{"formula": "Al5 Au1 Mo1 Nb1", "sg": "#25", "xc": "DFT (PBEsol)", "formation energy [eV/atom]": -0.37}
{"formula": "Ca1 S2 Sn1", "sg": "#227", "xc": "DFT (PBEsol)", "formation energy [eV/atom]": -1.28}
{"formula": "Mg2AgO6I", "sg": "R3", "xc": "DFT (r2SCAN)", "remark": "doubtful: two programs disagree under PBEsol", "formation energy [eV/atom]": -1.45}
{"formula": "La2 O1 S2", "sg": "#129", "xc": "rVV10", "formation energy [eV/atom]": -2.78}
{"formula": "ordered PdSi₁.₅Ge₀.₅", "sg": "#224", "xc": "MS-PBEl", "remark": "doubtful: it includes the strain energy of another functional's geometry", "formation energy [eV/atom]": -0.18}
{"formula": "Au2 Ga2 Mg2 Sc1", "sg": "#166", "xc": "hybrid DFT (HSE06)", "remark": "doubtful: it includes the strain energy of another functional's geometry", "formation energy [eV/atom]": -0.57}
{"formula": "C3H3BrN2Se3", "sg": "P21/m", "xc": "r2SCAN+D3(BJ)", "formation energy [eV/atom]": 0.22}
{"formula": "Pd2 Sc3 Zr1", "sg": "#123", "xc": "MACE-MPA-0 (machine-learned potential)", "formation energy [eV/atom]": -0.60}
{"formula": "Mn2 U1", "sg": "#74", "xc": "DFT-LDA", "formation energy [eV/atom]": -0.07}
{"formula": "ordered BaCl₁.₅Br₀.₅", "sg": "#164", "xc": "DFT (r2SCAN)", "formation energy [eV/atom]": -2.78}
{"formula": "Cd2 S5 Sn3", "sg": "#160", "xc": "rev-vdW-DF2", "formation energy [eV/atom]": -0.57}
{"formula": "CdZn4O5", "sg": "I4/mmm", "xc": "DFT (PBEsol)", "formation energy [eV/atom]": -1.27}
{"formula": "Mn1 S3 Se3 Ti2", "sg": "#8", "xc": "hybrid DFT (HSE06)", "remark": "doubtful: it includes the strain energy of another functional's geometry", "formation energy [eV/atom]": -1.08}
{"formula": "K3 Nb1 O8", "sg": "#121", "xc": "DFT (r2SCAN)", "formation energy [eV/atom]": -1.54}
{"formula": "Fe3 Hf1 Ta2", "sg": "#123", "xc": "hybrid DFT (HSE06)", "remark": "doubtful: it includes the strain energy of another functional's geometry", "formation energy [eV/atom]": 0.13}
{"formula": "Hf1 In2 Mg1 O6", "sg": "#148", "xc": "SevenNet-l3i5 (machine-learned potential)", "formation energy [eV/atom]": -2.31}
{"formula": "C2 Ga1 Mo3", "sg": "#194", "xc": "RPA@r2SCAN", "formation energy [eV/atom]": -0.05}
{"formula": "Pb1 Ru1 Sn1", "sg": "#46", "xc": "DFT (PBEsol)", "formation energy [eV/atom]": 0.04}
{"formula": "Co2 Fe8 Pt1", "sg": "#12", "xc": "optPBE-vdW", "remark": "doubtful: it includes the strain energy of another functional's geometry", "formation energy [eV/atom]": -0.04}
{"formula": "C₂H₇N₃S₂", "sg": "#2", "xc": "TM", "remark": "doubtful: it includes the strain energy of another functional's geometry", "formation energy [eV/atom]": -0.03}
{"formula": "ordered CuIn₀.₅Al₀.₅O₂", "sg": "#10", "xc": "DFT (PBEsol)", "formation energy [eV/atom]": -1.61}
{"formula": "C1 Mo1 V1", "sg": "#156", "xc": "PET-OMat-S (machine-learned potential)", "formation energy [eV/atom]": -0.32}
{"formula": "Al2 C1 F2", "sg": "#166", "xc": "SevenNet-l3i5+D3(BJ) (machine-learned potential)", "remark": "doubtful: it relaxed to a cell whose proportions differ from the given one's by over 8%", "formation energy [eV/atom]": -1.69}
{"formula": "Ag4 Al1 Ca5", "sg": "#123", "xc": "hybrid DFT (HSE06)", "formation energy [eV/atom]": -0.24}
{"formula": "Ag4 Au1", "sg": "#139", "xc": "DFT (PBEsol)", "formation energy [eV/atom]": -0.03}
{"formula": "Pt2 S1 Se5 Sn1", "sg": "#156", "xc": "DFT-LDA", "remark": "doubtful: it includes the strain energy of another functional's geometry", "formation energy [eV/atom]": -0.38}
{"formula": "Ti2MoIr2CoAl2", "sg": "P-4m2", "xc": "DFT (r2SCAN)", "remark": "doubtful", "formation energy [eV/atom]": -0.76}
{"formula": "SnTe2", "sg": "P63mc", "xc": "SevenNet-l3i5 (machine-learned potential)", "remark": "doubtful: it includes the strain energy of another functional's geometry", "formation energy [eV/atom]": -0.08}
{"formula": "Mn1 S3 Se3 Sn2", "sg": "#8", "xc": "DFT-LDA", "remark": "doubtful: it includes the strain energy of another functional's geometry", "formation energy [eV/atom]": -0.43}
{"formula": "La6 O12 U1", "sg": "#148", "xc": "MACE-MPA-0 (machine-learned potential)", "formation energy [eV/atom]": -3.67}
{"formula": "Ca1 Hf1 K2 Se4", "sg": "#10", "xc": "optPBE-vdW", "formation energy [eV/atom]": -1.59}
{"formula": "Al1 Na1 Se4 Zn2", "sg": "#40", "xc": "DFT (r2SCAN)", "remark": "doubtful: it includes the strain energy of another functional's geometry", "formation energy [eV/atom]": -0.93}